rev-vdW-DF2 run on MoReS4 [P-6m2], keeping the MoReSe4 lattice finished: mean distance to the closest neighbouring atom = 2.422 Å, mean distance between the sulfur site and the 3 closest atoms = 2.422 Å
GGA-PBEsol run on MgZn2O3 [C2/m], +1.6% uniaxial strain along [100], other dimensions held finished: mean distance to the closest neighbouring atom = 2.121 Å, minimum distance from Mg to its nearest neighbors = 2.111 Å, maximum first-shell Mg–neighbour separation r_max = 2.125 Å
GGA-PBE run on PbGe3O8 [Cmmm], keeping the PbSi3O8 lattice finished: mean distance to the closest neighbouring atom = 1.852 Å, mean distance between the germanium site and the 6 closest atoms = 1.858 Å
GGA-PBEsol run on MgI2, free-standing 2D crystal, uniaxially strained in-plane by +0.8%, normal to a shortest lattice vector finished: mean distance to the closest neighbouring atom = 2.908 Å, thickness excluding van der Waals radii = 3.328 Å, minimum distance from I to its nearest neighbors = 2.908 Å, maximum first-shell I–neighbour separation r_max = 2.920 Å, resulting in-plane strain in the transverse direction = -0.205 %
GGA-PBEsol run on V7Fe6 [R-3m], on the lattice of Ta7Fe6 (remark: doubtful) finished: mean distance to the closest neighbouring atom = 2.532 Å, mean first-shell distance ⟨R⟩ for the V site = 2.832 Å
GGA-PBEsol run on PdNiSi2 [P21/m], +1.5% biaxial strain in the (001) plane, other dimensions held finished: mean distance to the closest neighbouring atom = 2.347 Å, minimum distance from Pd to its nearest neighbors = 2.447 Å, maximum first-shell Pd–neighbour separation r_max = 2.855 Å
GGA-PBE run on Ta4TiS10, free-standing 2D crystal finished: mean distance to the closest neighbouring atom = 2.461 Å, thickness excluding van der Waals radii = 3.166 Å, lattice parameter a = 3.342 Å, lattice parameter b = 28.92 Å, mean distance between the titanium site and the 6 closest atoms = 2.457 Å
GGA-PBEsol run on Fe5Pt2Ni4Ag [Pmm2], under +1.5% shear between [010] and [001] finished: mean distance to the closest neighbouring atom = 2.536 Å, minimum distance from Ni to its nearest neighbors = 2.521 Å, maximum first-shell Ni–neighbour separation r_max = 2.625 Å
GGA-PBE run on NaLaTi2O6 [P4/mmm], under +1.8% shear between [100] and [001] finished: mean distance to the closest neighbouring atom = 2.095 Å, minimum distance from Ti to its nearest neighbors = 1.894 Å, maximum first-shell Ti–neighbour separation r_max = 2.042 Å
r²SCAN run on In4Ga3P6As [Cm], under +3.38% shear between [010] and [100] finished: mean distance to the closest neighbouring atom = 2.432 Å, minimum distance from As to its nearest neighbors = 2.450 Å, maximum first-shell As–neighbour separation r_max = 2.633 Å
r²SCAN run on TiPbSe2Te2, free-standing 2D crystal, keeping the TiSnSe2Te2 lattice finished: mean distance to the closest neighbouring atom = 2.673 Å, thickness excluding van der Waals radii = 3.478 Å, mean distance between the lead site and the 6 closest atoms = 2.980 Å
GGA-PBE run on Cu2InGaO4 [P-3m1], +2% biaxial strain in (10-10), no Poisson relaxation finished: mean distance to the closest neighbouring atom = 1.956 Å, minimum distance from O to its nearest neighbors = 1.896 Å, maximum first-shell O–neighbour separation r_max = 2.119 Å
r²SCAN run on Sr2Ti2Sb2OF2 [I4/mmm], keeping the Sr2Ti2As2OF2 lattice finished: mean distance to the closest neighbouring atom = 2.373 Å, mean distance between the antimony site and the 4 closest atoms = 2.814 Å
GGA-PBE run on InSe, free-standing 2D crystal, uniaxially strained in-plane by -1.6%, normal to a shortest lattice vector finished: mean distance to the closest neighbouring atom = 2.671 Å, thickness excluding van der Waals radii = 5.399 Å, minimum distance from Se to its nearest neighbors = 2.671 Å, maximum first-shell Se–neighbour separation r_max = 2.681 Å, resulting in-plane strain in the transverse direction = 0.468 %
GGA-PBEsol run on rock-salt ScSb, keeping the ScBi lattice finished: mean distance to the closest neighbouring atom = 2.970 Å, mean distance between the antimony site and the 6 closest atoms = 2.970 Å
GGA-PBEsol run on MnS [Cmc21], under uniaxial strain of +1.5% in the [100] direction, other dimensions fixed finished: mean distance to the closest neighbouring atom = 2.328 Å, minimum distance from S to its nearest neighbors = 2.328 Å, maximum first-shell S–neighbour separation r_max = 2.345 Å
PBE+D3(BJ) run on Ag2Ga2Se3Te [P3m1], keeping the In2Ga2Se3Te lattice finished: mean distance to the closest neighbouring atom = 2.538 Å, mean distance between the silver site and the 4 closest atoms = 2.511 Å
r²SCAN run on Zr2S3Se, free-standing 2D crystal finished: mean distance to the closest neighbouring atom = 2.586 Å, thickness excluding van der Waals radii = 3.038 Å, lattice parameter a = 3.720 Å, lattice parameter b = 6.441 Å, mean distance between the zirconium site and the 6 closest atoms = 2.602 Å
GGA-PBEsol run on Ta2NbC3 [P-6], keeping the Ta2NbN3 lattice finished: mean distance to the closest neighbouring atom = 2.117 Å, mean distance between the carbon site and the 5 closest atoms = 2.133 Å
GGA-PBE run on AgInI2, free-standing 2D crystal, uniaxially strained by +1.6% along a shortest lattice vector, transverse dimensions unchanged finished: mean distance to the closest neighbouring atom = 2.956 Å, thickness excluding van der Waals radii = 5.359 Å, minimum distance from Ag to its nearest neighbors = 2.867 Å, maximum first-shell Ag–neighbour separation r_max = 3.131 Å
GGA-PBEsol run on PtCu2 [P-3m1] finished: mean distance to the closest neighbouring atom = 2.534 Å, lattice parameter a = 2.663 Å, c-axis length = 6.240 Å, mean distance between the copper site and the 12 closest atoms = 2.611 Å
GGA-PBEsol run on Al4Ta3C6 [R-3m], on the lattice of Al4Hf3C6 finished: mean distance to the closest neighbouring atom = 2.094 Å, mean distance between the tantalum site and the 6 closest atoms = 2.299 Å
LDA run on MoTe2, free-standing 2D crystal, isotropic in-plane strain of +4% finished: mean distance to the closest neighbouring atom = 2.708 Å, thickness excluding van der Waals radii = 3.482 Å, minimum distance from Te to its nearest neighbors = 2.708 Å, maximum first-shell Te–neighbour separation r_max = 2.708 Å
GGA-PBE run on Fe4O3F5 [Amm2], under uniaxial strain of -2.25% in the [010] direction, other dimensions fixed finished: mean distance to the closest neighbouring atom = 1.945 Å, minimum distance from F to its nearest neighbors = 2.026 Å, maximum first-shell F–neighbour separation r_max = 2.163 Å